DFT results

fcc Ir [Fm-3m], (311) surface, 3.5 Å film
functional: HSE03
workfunction: 5.1 eV
expt.: Ir (fcc, Fm-3m): work function 5.27 eV

SrAuCuGe2 [I-4m2], (100) surface, 8.7 Å film
functional: DFT (LDA)
workfunction: 3.9 eV

Hf₄NO(110) [#14], 9.3 Å film
functional: DFT (LDA)
workfunction: 3.4 eV

TiTaNi₂Si₂(010) [#38], 5.9 Å film
functional: DFT (PBEsol)
workfunction: 4.6 eV

Mg₂Y₃(110) [#123], 10.4 Å film
functional: DFT (r2SCAN)
workfunction: 3.4 eV

TaW₂Mo₂(0001) [#166], 9.1 Å film
functional: r2SCAN+SOC
workfunction: 4.1 eV

CaIn₂Bi₂(101̄0) [#194], 8.0 Å film
functional: HISS
workfunction: 4.0 eV

Ba₃AuAg₃, (100)-oriented film, about 11 Å thick (on the ordered crystal's own axes)
functional: DFT (PBEsol)
workfunction: 2.5 eV

MoNiCu₂(110) [#99], 9.1 Å film
functional: DFT (r2SCAN)
workfunction: 4.4 eV

RuPtNi₂(100) [#119], 7.3 Å film
functional: HISS
workfunction: 5.3 eV

NaRhF₆(001) [#225], 4.2 Å film
functional: DFT (PBEsol)
workfunction: 7.4 eV

Pt3Ag7 [Pmm2], (110) surface, 9.2 Å film
functional: hybrid DFT (HSE06)
workfunction: 4.7 eV